Simulation summary

According to RPBE on r2SCAN geometries, Zn-for-Pd substitution in amorphous Pd80Si20 (mean across local environments, one per site) (remark: the same calculation in r2SCAN missed its lab check; a learned potential made the glass; some hops end in hardly any well; only 2 sites gave a value; sites were chosen for an easy hop of the host's atom) has a vacancy-hop activation energy relative to Pd self-diffusion (migration barrier difference minus binding energy) of -0.18 eV.